Q: What does r2SCAN+rVV10//rev-vdW-DF2 give for the reaction HCl* → Cl* + H* on Si-terminated CoSi2(111) precovered with 2.0 Co(Cp) per nm² (cell cross-section 1.49 nm^2) (remark: the same calculation in rev-vdW-DF2 missed its lab check on clean surfaces' barriers; the barrier may be too low, as DFT didn't follow the whole path)?
A: The E_a from the adsorbed reactant is 0.02 eV and the reverse activation barrier from the separately adsorbed products is 1.19 eV.

Task: estimate the RPBE//rev-vdW-DF2 result for CH3C(CH)NCHCHNC(CH2)CH3* dissociation to CH3C(CH)NCHCHNC(CH)CH3* + H* on the NiAl(110) surface exposing both Al and Ni.
Answer: E_a from the adsorbed reactant 0.22 eV

Q: What does RPBE//rev-vdW-DF2 give for the surface reaction CNH2(ads) → NH2(ads) + C(ads) on Si-terminated IrSi(011) (lattice constants b < a < c)?
A: The E_a from the adsorbed reactant is 1.35 eV.

Q: What does r2SCAN+rVV10//rev-vdW-DF2 give for the reaction Ru(PF3)* → Ru* + PF3* on Ru(0001) precovered with 5.9 CO per nm² (cell cross-section 1.02 nm^2) (remark: the same calculation in rev-vdW-DF2 missed its lab check on clean surfaces' barriers)?
A: The E_a from the adsorbed reactant is 0.20 eV and the reverse activation barrier from the separately adsorbed products is 0.34 eV.

Task: estimate the r2SCAN+rVV10//rev-vdW-DF2 result for the reaction cyclo[C(CH2CH3)(SiCl)CHCHCHCH]* → cyclo[C(CH2CH3)(Si)CHCHCHCH]* + Cl* on Ru/Si-terminated CsCl-type RuSi(110) (remark: the same calculation in rev-vdW-DF2 missed its lab check).
Answer: E_a from the adsorbed reactant 1.06 eV

Task: estimate the optB88-vdW//rev-vdW-DF2 result for the reaction Ru(tmm)(CO)3* → Ru(CH2C(CH)CH2)(CO)3* + H* on Al-terminated RuAl(100) precovered with 1.9 tmm per nm² (1.61 nm² cell, tmm: trimethylenemethane) (remark: the same calculation in rev-vdW-DF2 missed its lab check on clean surfaces' barriers).
Answer: E_a from the adsorbed reactant 1.19 eV and coverage-induced shift of the transition-state energy from its clean-surface value, both relative to the gas phase -0.16 eV

Q: What does rev-vdW-DF2 give for the reaction Al(N(CH3)2)(CH3)2* → Al(CH3)2* + N(CH3)2* on Al-terminated γ-TiAl(110) (remark: this method missed its lab check; further bonds break past the saddle)?
A: The E_a from the adsorbed reactant is 0.69 eV and the apparent activation barrier, referenced to the gas-phase reactant is -1.06 eV.

Task: estimate the rev-vdW-DF2 result for TiH(NH2)Cl* dissociation to TiH(NH2)* + Cl* on the TiN(100) surface exposing both N and Ti (remark: this method missed its lab check).
Answer: E_a from the adsorbed reactant 1.27 eV

Q: What does rev-vdW-DF2 give for the reaction Ta(NH)Br3* → Ta(NH)Br2* + Br* on N-terminated ε-TaN(10-11) (remark: this method missed its lab check)?
A: The E_a from the adsorbed reactant is 0.08 eV.

Q: What does rev-vdW-DF2 give for the reaction CN* → C* + N* on Rh(211) (remark: this method missed its lab check)?
A: The E_a from the adsorbed reactant is 1.61 eV.

Task: estimate the RPBE//rev-vdW-DF2 result for SiHF2(ads) → SiF2(ads) + H(ads) on Si-terminated RhSi(011) (MnP type, axes b < a < c).
Answer: E_a from the adsorbed reactant 0.26 eV

Q: What does r2SCAN+rVV10//rev-vdW-DF2 give for dissociation of adsorbed SiClCH3 into SiCH3* and Cl* on Si-terminated NiSi2(111) (remark: the same calculation in rev-vdW-DF2 missed its lab check)?
A: The E_a from the adsorbed reactant is 0.21 eV.

Q: What does rev-vdW-DF2 give for Al(Me-amd)Cl* + Cl* formation from Al(Me-amd)Cl2* on the Al/Ir-terminated (110) facet of IrAl (Me-amd: N,N'-dimethylacetamidinate) (remark: this method missed its lab check)?
A: The E_a from the adsorbed reactant is 0.34 eV and the apparent activation barrier, referenced to the gas-phase reactant is -1.77 eV.

Task: estimate the RPBE//rev-vdW-DF2 result for the reaction Hf(N(CH3)2)2(NH)* → Hf(N(CH3)2)(NH)* + N(CH3)2* on Hf/N-terminated HfN(100) (remark: the program warned about an electronic state).
Answer: E_a from the adsorbed reactant 1.46 eV

Task: estimate the RPBE//rev-vdW-DF2 result for the dissociation of adsorbed SiH3Cl into adsorbed SiH3 and Cl on O-covered, Si-terminated tetragonal MoSi2(112) (12.1 O nm⁻²) (cell cross-section 1.24 nm^2) (remark: the surface itself rearranges; the layer has a lower arrangement that the search missed; may include a further rebuilding of the surface).
Answer: E_a from the adsorbed reactant 1.44 eV and reverse activation barrier from the separately adsorbed products 1.19 eV

Task: estimate the RPBE//rev-vdW-DF2 result for the reaction CH2N* → CH2* + N* on Si-terminated ZrSi2(021) (axes c < a < b).
Answer: E_a from the adsorbed reactant 0.81 eV

Q: What does optB88-vdW//rev-vdW-DF2 give for the decomposition of surface-bound SiCl3N(CH3)2 to surface-bound N(CH3)2 and SiCl3 on silicon-terminated tetragonal WSi2(112) (remark: the same calculation in rev-vdW-DF2 missed its lab check; only an estimate, as no saddle converged)?
A: The E_a from the adsorbed reactant is 1.25 eV and the apparent activation barrier, referenced to the gas-phase reactant is 0.20 eV.

Q: What does rev-vdW-DF2 give for the reaction cyclo[CH2CH2CH2CH2CH]* → cyclo[CH2CH2CH2CHCH]* + H* on Si-terminated TaSi2(10-12) (remark: this method missed its lab check)?
A: The E_a from the adsorbed reactant is 1.06 eV.

Task: estimate the optB88-vdW//rev-vdW-DF2 result for Al(CH3)2Cl(ads) → Al(CH3)Cl(ads) + CH3(ads) on Cu(111) (remark: the same calculation in rev-vdW-DF2 missed its lab check).
Answer: E_a from the adsorbed reactant 0.55 eV and apparent activation barrier, referenced to the gas-phase reactant -0.54 eV

Q: What does optB88-vdW//rev-vdW-DF2 give for SiH* → H* + Si* on Co/Si-terminated CoSi(100) (remark: the same calculation in rev-vdW-DF2 missed its lab check)?
A: The E_a from the adsorbed reactant is 0.03 eV.

Q: What does RPBE//rev-vdW-DF2 give for amidinate ligand loss Al(Me-amd)(CH3)* → Al(CH3)* + Me-amd* on mixed Al/Co-terminated CoAl(110) (Me-amd: N,N'-dimethylacetamidinate)?
A: The E_a from the adsorbed reactant is 0.32 eV.

Q: What does optB88-vdW//rev-vdW-DF2 give for the reaction CH2CO* → CH2C* + O* on Mo(321) (remark: the same calculation in rev-vdW-DF2 missed its lab check)?
A: The E_a from the adsorbed reactant is 0.31 eV and the apparent activation barrier, referenced to the gas-phase reactant is -2.55 eV.

Q: What does r2SCAN+rVV10//rev-vdW-DF2 give for dissociation of adsorbed Ti(C2H5)Cl3 into Ti(C2H4)Cl3* and H* on Al-terminated Al3Ti(110) (remark: the same calculation in rev-vdW-DF2 missed its lab check; may include the slab's own magnetism; the program warned about an electronic state; further bonds break past the saddle)?
A: The E_a from the adsorbed reactant is 0.90 eV.

Q: What does r2SCAN+rVV10//rev-vdW-DF2 give for H abstraction from adsorbed 1,3-CHD by the W(110) surface to form cyclo[CH2CHCHCHCHCH]* and H* (chd: 1,3-cyclohexadiene) (remark: the same calculation in rev-vdW-DF2 missed its lab check)?
A: The E_a from the adsorbed reactant is 0.26 eV and the apparent activation barrier, referenced to the gas-phase reactant is -2.94 eV.

Task: estimate the r2SCAN+rVV10//rev-vdW-DF2 result for CCHCH2CHCCH2CH2CO(a) → CCHCH2CHCCHCH2CO(a) + H(a) on the Ir(111) facet (remark: the same calculation in rev-vdW-DF2 missed its lab check).
Answer: E_a from the adsorbed reactant 0.99 eV

Task: estimate the RPBE//rev-vdW-DF2 result for dissociation of cyclic CH(SiI)CHCHCHCH* into (Cp)* + SiI* on Si-terminated NbSi2(10-12) (remark: the barrier may be too low, as DFT didn't follow the whole path).
Answer: E_a from the adsorbed reactant 0.40 eV

Q: What does optB88-vdW//rev-vdW-DF2 give for the elementary step *SiCl2I → *SiClI + *Cl on the Si/Ti-terminated (131) facet of TiSi2 (C54 structure, a < b < c) (remark: the same calculation in rev-vdW-DF2 missed its lab check; the saddle is mainly another motion than the bond's breaking; further bonds break past the saddle)?
A: The E_a from the adsorbed reactant is 0.49 eV.

Q: What does rev-vdW-DF2 give for HCHO* dissociation to HCO* + H* on the NiSi(111) surface exposing both Ni and Si (remark: this method missed its lab check)?
A: The E_a from the adsorbed reactant is 0.91 eV and the apparent activation barrier, referenced to the gas-phase reactant is -1.33 eV.

Task: estimate the RPBE//rev-vdW-DF2 result for the surface reaction SiCl3CH3* → SiCl2CH3* + Cl* on the Si-terminated PtSi(011) surface (axes b < a < c) (remark: the reactant is unbound in this method, so this means little).
Answer: E_a from the adsorbed reactant 0.85 eV

Q: What does RPBE//rev-vdW-DF2 give for AlFI2* dissociation to AlI2* + F* on the RhAl(110) surface exposing both Al and Rh (remark: a bond is so stretched that an adsorbate may be little more than its pieces; only an estimate, as no saddle converged)?
A: The E_a from the adsorbed reactant is 1.06 eV.

Q: What does optB88-vdW//rev-vdW-DF2 give for the Ni(111)-mediated conversion of the BOC(CH3)(CHC(CH3)(O)) adsorbate to acetylacetonate and B adspecies (acac: acetylacetonate) (remark: the same calculation in rev-vdW-DF2 missed its lab check)?
A: The E_a from the adsorbed reactant is 1.75 eV.

Task: estimate the rev-vdW-DF2 result for the reaction EtCpH* → (EtCp)* + H* on Ni-terminated δ-Ni2Si(100) (axes b < a < c) (EtCpH: 1-ethylcyclopentadiene) (remark: this method missed its lab check).
Answer: E_a from the adsorbed reactant 0.83 eV and apparent activation barrier, referenced to the gas-phase reactant -1.40 eV